When the etch step (*Si)2(*SiH)SiF + HF(g) + H2O(g) → (*Si)(*SiH)SiF2 + *SiH + H2O(g) (HF breaking the Si-Si back bond, with H2O as the proton's relay; biaxially strained by -2%) on Si(100)(2×1) with two H atoms per dimer (one on each Si) (cell area 1.14 nm²) is calculated with r2SCAN+rVV10 (remark: the saddle covers only a later part of the step), the zero-point correction to the activation barrier (from the adsorbed state) is -0.09 eV and the zero-point correction to the transition-state energy (relative to the separated reactants) is 0.07 eV.
When the etch step (*Ge)2SiF2 + HF(g) + H2O(g) → (*Ge)SiF3 + *GeH + H2O(g) (HF breaking the Si-Ge back bond, with H2O as the proton's relay; once the site has reacted with 1 HF) on 2×1-reconstructed Si0.5Ge0.5(100) surface, one H per dimer atom (starting geometry around one Si atom: Si-F bonds of 1.60 and 1.60 Å, Si-Ge bonds of 2.37 and 2.37 Å, in a cell of 1.22 nm²) is calculated with r2SCAN+rVV10 (remark: one random arrangement of the alloy; the saddle covers only a later part of the step), the zero-point correction to the activation barrier (from the adsorbed state) is -0.04 eV and the zero-point correction to the transition-state energy (relative to the separated reactants) is 0.12 eV.
When the etch step (*O)SiCl3 + HF(g) → *OH + SiCl3F(g) (HF breaking the last Si-O back bond; once the site has reacted with 2 HCl) on amorphous SiO2 with a surface OH density of 4.1 nm⁻² (1.45 nm² slab cell, reaction at the Si with starting bonds of 1.61 Å to O and 2.01, 2.03 and 2.04 Å to Cl, of which the 1.61 Å one is cleaved) is calculated with r2SCAN+rVV10 (remark: one patch of a glass that a learned potential made; one site of one small amorphous model; the surface is metastable, as it has a lower form), the zero-point correction to the activation barrier (from the adsorbed state) is -0.09 eV, the zero-point correction to the transition-state energy (relative to the separated reactants) is 0.00 eV, the zero-point correction to the adsorption energy before reaction is 0.08 eV and the zero-point correction to the reaction energy (from the separated reactants to the separated products) is 0.08 eV.
When the reaction BCl3(g) + H* → BCl2* + HCl(g) (exchange with a surface group; the two bonds swap partners) at a surface Ge atom on H-covered Ge(001)-2×1 (2.56 nm² cell) is calculated with r2SCAN+rVV10, the zero-point correction to the activation barrier (from the adsorbed state) is -0.07 eV, the zero-point correction to the transition-state energy (relative to the separated reactants) is -0.06 eV, the zero-point correction to the adsorption energy before reaction is 0.01 eV and the zero-point correction to the reaction energy (from the separated reactants to the separated products) is -0.04 eV.